gaseous CoOBr2⁺, quintet, rearranged, cation of: dibromooxocobalt / ωB97X-D3(BJ) / lowest Hirshfeld spin population on a single Br atom: 0.25 / maximum Hirshfeld spin population ρ_s(Br): 0.48
gaseous SnClBr3⁺, doublet, cation of: tribromochlorotin / ωB97X-D3(BJ) / lowest Hirshfeld spin population on a single Br atom: -0.01 / maximum Hirshfeld spin population ρ_s(Br): 0.50
gaseous GeFBr3⁻, doublet, anion of: tribromofluorogermane / ωB97X-D3(BJ) / lowest Hirshfeld spin population on a single Br atom: 0.14 / maximum Hirshfeld spin population ρ_s(Br): 0.25
gaseous Ta(NtBu)Br3⁺, doublet, cation of: tribromo(tert-butylimido)tantalum / ωB97X-D3(BJ) / lowest Hirshfeld spin population on a single Br atom: 0.01 / maximum Hirshfeld spin population ρ_s(Br): 0.09
gaseous SbOBr3⁺, doublet, cation of: tribromooxoantimony / ωB97X-D3(BJ) / lowest Hirshfeld spin population on a single Br atom: 0.00 / maximum Hirshfeld spin population ρ_s(Br): 0.03